First-principles data

Calculations on NiIn4 (space group Pm-3m) with r2SCAN yield a formation enthalpy of 0.0 eV per atom.

With r2SCAN, we obtain for KRhS2 (space group P-3m1) a harmonic mean of the directional hole effective masses of 1.330 mₑ.

With PBEsol, we obtain for Ra2PdO3 (space group Immm) an average volume per atom of 18 Å^3/atom.

Calculations on Ca2H2O2ClBr (space group P3m1) with PBEsol (remark: without LO-TO splitting) yield an ω_max(Γ) of 3596 cm^-1.

Calculations on Cd3SnSe2Te2 (space group Fmm2) with PBEsol yield a formation enthalpy of -0.4 eV per atom.

Calculations on Rb2SiF2Cl4 (space group C2/m) with r2SCAN yield a mean electronic dielectric constant ε∞ of 2.338 and a n_avg (long-wavelength limit, mean over directions) of 1.529.

Calculations on Ba3Ga2O6 (space group I4/mmm) with r2SCAN yield a harmonic mean of the directional hole effective masses of 1.203 mₑ.

With OFR2, we obtain for Ge2As2S2Te3 (space group R3m) a theoretical lowest direct band-gap energy E_dir of 0.398 eV.

Calculations on SrCO3 (space group R3m) (-2.25% biaxial strain in the (11-20) plane) with HSE06 yield a theoretical lowest direct band-gap energy E_dir of 6.579 eV, a strain-induced change in total energy of 5.476 meV atom⁻¹ and a ⟨σ∥⟩ (tension positive) of -2.708 GPa.

Calculations on CaIn2O4 (space group Fd-3m) with r2SCAN yield a density ρ of 5.547 g/cm³, a mean nearest-neighbour (NN) spacing of 2.203 angstrom, an a-axis length of 9.280 angstrom and a ⟨dNN⟩ (Ca site, 4-fold coordination) of 2.234 angstrom.

With HSE06, we obtain for VTa2 (space group I4/mmm) a theoretical E_gap of 0.0 eV.

Calculations on layered hexagonal MgMoN2 (+3% biaxial strain in the (10-10) plane) with PBEsol (remark: without LO-TO splitting) yield an ω_max(Γ) of 739 cm^-1.

Calculations on ZrVSe2Te2 (space group P2/m) (on the lattice of ZrHfSe2Te2) with rVV10 (remark: without LO-TO splitting) yield an ω_max(Γ) of 216 cm^-1.

With PET-OMat-S (machine-learned potential), we obtain for SrAgSi (space group P6_3/mmc) (remark: without LO-TO splitting) an ω_max(Γ) of 262 cm^-1.

With GW (G0W0 from PBEsol), we obtain for Cs4Cu4Te3Se (space group Cm) (-4.5% uniaxial strain along [100]) a theoretical lowest direct band-gap energy E_dir of 2.500 eV.

Calculations on Ir4Ga4AlB (space group C2/m) with PBEsol yield a formation enthalpy of -0.4 eV per atom.

With r2SCAN, we obtain for Cu3Rh2Pt (space group P3m1) a formation enthalpy of 0.0 eV per atom.

With HSE06, we obtain for Zr4AsN2S (space group P-6m2) a theoretical E_gap of 0.0 eV.

Calculations on Ga2STe2 (space group Cc) with r²SCAN+D4 yield a harmonic mean of the directional hole effective masses of 0.462 mₑ.

Calculations on ZrTi3N4 (space group Pmmm) with PBEsol+DMFT yield a theoretical E_gap of 0.0 eV.

With r2SCAN, we obtain for Sr8Co3Ru (space group Pm-3m) (on the lattice of Sr8RuIr3) (remark: doubtful) a lowest zone-center optical phonon frequency (negative if imaginary) of -29.61 cm^-1.

With r2SCAN, we obtain for Tl2HSBr (space group P21/m) a mean electronic dielectric constant ε∞ of 5.632 and a n_avg (long-wavelength limit, mean over directions) of 2.373.

With PBEsol, we obtain for VMnGa (space group I4mm) (-1.5% uniaxial strain along [001]) (remark: without LO-TO splitting) an ω_max(Γ) of 349 cm^-1.

Calculations on Ti2TaCd (space group Fm-3m) with r2SCAN yield a ρ(300 K) of 52 micro-ohm cm.

With r²SCAN+SOC, we obtain for Ca2Sn3Al (space group Cm) a formation enthalpy of -0.4 eV per atom.

Calculations on Co2PtNi (space group I4/mmm) (-2% biaxial strain in the (100) plane) with HSE06 yield an average volume per atom of 13 Å^3/atom.

With LDA, we obtain for Sb2OSe2 (space group Cmc2_1) (remark: doubtful: the gap is so narrow that the bands may be inverted) an average electron effective mass of 0.19 mₑ.

With SevenNet-l3i5 (machine-learned potential), we obtain for AgAuCdGeTe4 (space group I-4) an incompressibility of 38 GPa.

Calculations on Pb2Hg2Se3Te (space group P3m1) with SevenNet-l3i5 (machine-learned potential) yield a formation enthalpy of -0.3 eV per atom.

Calculations on Mg3ZnGe2O8 (space group R-3m) with HSE06 yield a theoretical E_gap of 4.4 eV.

Calculations on BeZnCd2S4 (space group P-42m) with r2SCAN yield a mean electronic dielectric constant ε∞ of 5.410, a n_avg (long-wavelength limit, mean over directions) of 2.326 and a birefringence (ne − no) of 0.041.

Calculations on Ta2NbWRu2 (space group Cmmm) (+3% uniaxial strain along [001], other dimensions held) with r²SCAN-L yield an average DOS within approximately ±0.2 eV of the Fermi level of 0.691 states/eV per atom.